Simulation summary

Within r²SCAN, orthorhombic Ba1 Mn2 O5 Sr2 [Immm] is found to have a total magnetic moment per atom of 0.77 μ_B/atom.
Within r²SCAN, trigonal Ba2 Ge1 S6 V1 [P-3m1] is found to have a total magnetic moment per atom of 0.10 μ_B/atom.
Within GGA-PBEsol, mu-Nb6Co7 [R-3m] is found to have a total magnetic moment per atom of 0.08 μ_B/atom.
Within GGA-PBEsol, monoclinic As3 Cr2 Hg4 I3 [Pm] (ferromagnetic (010) sheets with alternating magnetization) is found to have a total magnetic moment per atom of 0.12 μ_B/atom.